Calculated properties

[HSE06 hybrid DFT] Rh8Sn (I4/mmm, no. 139), (0 0 1)-oriented surface, 7.7 Å film: computed Eg = 0.00 eV
[SOGGA11] MgRh2PtB (P4/mmm), neutral Rh vacancy, 30-atom cell, from the pure elements (remark: doubtful: it includes the strain energy of another functional's geometry): E_f = 0.66 eV
[r2SCAN meta-GGA] NbO6Sr2Ta (P4/mmm, no. 123), neutral antisite Nb on the Ta sublattice, 40-atom cell: average outward movement of the atoms coordinating the defect site = 0.024 Å, maximum host-atom displacement = 0.025 Å
[DFT-LDA] beta-B2Mo, Fe at the Mo position, 1 in 8 (remark: doubtful: it includes the strain energy of another functional's geometry): substitution energy = 1.30 eV
[AM05] CuPtZn3 (C2/c, no. 15), (0 0 1)-oriented surface, 6.5 Å film (remark: doubtful: it includes the strain energy of another functional's geometry): surface energy per unit area = 1.54 J/m^2
[PET-OMAD-S (machine-learned potential)] Al5InP4Sb2 (P3m1, no. 156), neutral antisite In on the P sublattice (site 4 of 4), 48-atom cell, from the pure elements: E_f = 3.22 eV
[r2SCAN meta-GGA] C8Nb3Si5 (P3m1, no. 156), Ta at the Nb position (site 3 of 3), 16.7% Ta: a-axis length = 3.184 Å, c lattice constant = 21.59 Å, mean dopant-site bond length (CN = 4) = 2.073 Å, volumetric strain based on volume per atom = -0.046 %
[N12] Ag5Ca2Zn2 (P4/mmm, no. 123): N(E) within ~0.4 eV of EF = 0.395 states/eV per atom
[DFT (PBEsol)] LaY4Al2 (R-3m): lowest ω_opt(Γ) (< 0 if imaginary) = 67.79 cm^-1
[WC] CaSn2Zn2 (I4/mmm, no. 139), (1 0 0)-oriented surface, 4.5 Å film: work function Φ = 3.55 eV
[r2SCAN meta-GGA] CdS2SeZn2 (P63mc, no. 186), (10-10)-oriented surface, 3.4 Å film: ionization potential (IP) = 5.92 eV
[SCAN+rVV10] CrISe (P21/m, no. 11), S at the Se position, 1 in 8: total magnetic moment per cell = 24 μ_B, highest spin magnetic moment among all atomic sites = 3.155 μ_B
[MACE-MPA-0 (machine-learned potential)] Ni4Ru (I4/m, no. 87), neutral vacant Ni site, 30-atom cell, Ru-rich: E_f = 1.72 eV
[r2SCAN+D3(BJ)-ATM] NbSn2S6, neutral Nb vacancy in a sheet, 36-atom cell: N(E) within ~0.4 eV of EF = 0.394 states/eV per atom
[EAM (force field)] Fe3Co2Pd (P4/mmm) (remark: doubtful: it relaxed to a cell whose proportions differ from the given one's by over 8%): GH = 60.49 GPa, modulus of elasticity (Hill average) = 163.3 GPa, second-order elastic constant C11 = 220.8 GPa, second-order elastic constant C12 = 167.9 GPa, second-order elastic constant C13 = 165.7 GPa, second-order elastic constant C33 = 195.2 GPa
[HSE06 hybrid DFT] Cu4LaO4S2Sb3Se2 (I4mm, no. 107): volume = 16.2 Å^3/atom